Relaxed structures from a DFT study of the aqueous cleavage of the Si-O bond of Si(OSiH3)(CH3)2-OSiH3 (a cluster model of a low-k organosilicate) by two HF; 3 further explicit waters, its parts already together

They can include metastable forms and fragments. Learned potentials proposed many of the starting structures.

The reactants' complex (2 C, 2 F, 20 H, 5 O and 3 Si atoms, singlet), relaxed in B3LYP-D4 in a continuum of water:
32
pbc="F F F"
C 1.761 -2.642 0.08
Si 0.593 -1.206 0.055
C -1.187 -1.642 -0.129
O 0.778 -0.329 1.462
Si 1.883 -0.234 2.699
O 1.007 -0.178 -1.189
Si 2.419 0.356 -1.881
F -0.516 3.302 -0.438
F -3.366 1.074 1.301
O -3.534 0.912 -1.431
O -1.096 1.755 1.685
O -1.018 1.596 -2.019
H 2.808 -2.314 0.185
H 1.677 -3.22 -0.855
H 1.527 -3.316 0.921
H -1.361 -2.153 -1.09
H -1.498 -2.316 0.685
H -1.818 -0.742 -0.095
H 1.454 0.874 3.58
H 3.232 0.04 2.151
H 1.903 -1.509 3.453
H 3.026 -0.732 -2.683
H 2.074 1.5 -2.752
H 3.367 0.781 -0.824
H -1.947 1.278 -1.828
H -3.767 0.006 -1.685
H -0.413 0.857 -1.792
H -3.552 0.915 -0.45
H -0.472 0.999 1.612
H -2.384 1.351 1.469
H -0.74 2.56 -1.16
H -0.841 2.376 0.961

The products' complex (2 C, 2 F, 20 H, 5 O and 3 Si atoms, singlet), relaxed in B3LYP-D4 in a continuum of water:
32
pbc="F F F"
C 0.538 -3.144 -2.258
Si 0.676 -1.549 -1.348
C 1.633 -0.205 -2.161
O -0.804 -0.978 -0.905
Si -2.255 -1.482 -0.276
O -0.997 1.109 2.03
Si -2.297 1.174 3.048
F 1.43 -1.885 0.079
F 2.882 1.759 1.336
O 1.471 3.23 -0.494
O 1.433 0.033 2.15
O -0.935 1.934 -0.461
H -0.016 -3.891 -1.667
H 1.539 -3.549 -2.482
H 0.006 -2.993 -3.211
H 1.137 0.104 -3.096
H 1.712 0.674 -1.503
H 2.649 -0.552 -2.407
H -3.172 -0.324 -0.304
H -2.797 -2.585 -1.105
H -2.064 -1.953 1.115
H -2.666 2.58 3.354
H -3.478 0.494 2.459
H -1.888 0.481 4.29
H 2.033 2.726 0.134
H 2.258 1.006 1.684
H 1.931 3.169 -1.345
H -0.058 2.389 -0.539
H 0.501 0.389 2.145
H 1.437 -0.709 1.516
H -0.811 1.061 -0.873
H -1.029 1.487 1.097

An intermediate (2 C, 2 F, 20 H, 5 O and 3 Si atoms, singlet), relaxed in B3LYP-D4 in a continuum of water:
32
pbc="F F F"
C -1.547 -0.692 -0.336
Si 0.26 -0.715 0.112
C 1.489 0.533 -0.517
O 0.749 -1.725 1.34
Si 1.31 -3.254 1.547
O -0.123 0.549 1.673
Si 0.241 0.223 3.275
F 0.279 -1.496 -3.477
F 0.653 -1.963 -1.118
O -0.159 1.324 -3.521
O -1.142 2.777 0.919
O -1.797 2.589 -1.699
H -1.685 -0.788 -1.423
H -2.035 -1.559 0.14
H -2.062 0.215 0.006
H 1.032 1.532 -0.582
H 1.89 0.266 -1.505
H 2.329 0.602 0.193
H 0.338 -4.253 1.038
H 2.61 -3.445 0.859
H 1.497 -3.455 3.004
H 1.688 -0.017 3.449
H -0.146 1.446 4.021
H -0.549 -0.922 3.773
H 0.436 -1.718 -2.54
H -0.517 1.456 1.407
H -0.041 0.355 -3.491
H 0.738 1.679 -3.415
H -0.515 3.513 0.997
H -1.349 2.706 -0.052
H -2.663 2.158 -1.768
H -1.21 2.079 -2.31
